Formula  Case  Method  Remark  Result
Pca2_1 HfO2 (100) slab in vacuum (6 cation layers)  polar axis c, 1×2 cell, bare, doped with 2 Y for Hf and 1 O vacancy per 51 Å² cell, dopants in the middle layers  r2SCAN+rVV10  not checked against measurements; the doped film is only metastable  dissolution energy of bixbyite Y2O3 with displaced host cations forming monoclinic HfO2 0.747 eV per Y; magnitude of the change in the vacuum-level step ΔE_vac due to doping 0.43 eV
substrate-free ZrO2 film 6 cation layers thick, cut parallel to the (101) plane of the tetragonal P42/nmc crystal  indices referred to a 3.6 × 3.6 × 5.2 Å cell, clean surfaces, 2 Y substituting for Zr and 1 O vacancy per 45 Å² surface cell, dopants in the top cation layer  LDA on r2SCAN+rVV10 geometries  not checked against measurements  dissolution energy of bixbyite Y2O3 with displaced host cations forming monoclinic ZrO2 -0.640 eV per Y; doping-induced shift of the dopant-side vacuum level relative to the far-side vacuum level -0.49 eV
free-standing α-Al2O3 in the corundum structure (R-3c, (0001) slab, thickness = 7 cation layers)  indexed on a 4.8 × 4.8 × 13.0 Å cell, 2×2 cell, bare, doped with 1 Y for Al per 78 Å² cell, dopants in the second cation layer  LDA on r2SCAN+rVV10 geometries  not checked against measurements  solution energy (taking up bixbyite Y2O3 and giving off corundum) 2.209 eV per Y; doping-induced shift of the dopant-side vacuum level relative to the far-side vacuum level -0.18 eV
substrate-free Hf0.5Zr0.5O2 film 6 cation layers thick, cut parallel to the (101) plane of the tetragonal P42/nmc crystal  indexed on a 3.6 × 3.6 × 5.2 Å cell, Hf and Zr in alternate planes, bare, doped with 2 Y for Hf and 1 O vacancy per 45 Å² cell, dopants in the outermost cation layer  LDA on r2SCAN+rVV10 geometries  not checked against measurements; the doped film is only metastable  dissolution energy of bixbyite Y2O3 with displaced host cations forming monoclinic HfO2 -0.821 eV per Y; doping-induced shift of the dopant-side vacuum level relative to the far-side vacuum level -0.16 eV